First-principles data

## InGa3Se5 (C2)
r2SCAN+rVV10 results
mean atomic volume: 26.2 Å³ per atom

## Ba3SnO (P6_3/mmc), (10-10) surface
r2SCAN+rVV10 results
surface energy σ: 0.71 J/m2

## Y2Si4N7 (Cm)
DFT-r2SCAN results
net magnetic moment μ: 0.00 μ_B/atom

## Cs3NaSe (Pm-3m)
r2SCAN+rVV10 results
mean atomic volume: 69.0 Å³ per atom

## Ag2SnSe3 (Cc)
DFT-HSE06 results
calculated electronic band gap: 1.14 eV
experiment: Ag2SnSe3 (phase not stated): band gap 0.81 eV (293 K, photoelectric gap, photoconductivity)

## CoNi3Pt2 (P2/m)
DFT-r2SCAN results
net magnetic moment μ: 0.88 μ_B/atom

## Ni2HfGa (Fm-3m)
DFT-r2SCAN results
shear modulus of elasticity: 38 GPa
modulus of elasticity in tension: 107 GPa

## Mg23SnN16 (P1)
r2SCANh results
E_f: -0.83 eV per atom